Computed values

formula & symmetry & theory & remark & highest zone-center phonon frequency [cm-1] \\
\hline
CaZrN2 & R-3m & DFT-PBEsol & without LO-TO splitting & 603 \\
KInH$_2$F$_4$ & I422, No. 97 & DFT-r2SCAN & without LO-TO splitting & 1308 \\
ZrAg$_2$In & P2/m, No. 10 & PET-OMat-S (machine-learned potential) & without LO-TO splitting & 167 \\
Ta4Cu3 & P6/mmm & DFT-PBEsol & without LO-TO splitting & 300 \\